DFT results

Formula  Space group  Theory  Harmonic average of the effective mass of holes over crystal directions [m_0]
MgZn3Ge4As8  P1  r²SCAN+rVV10  0.143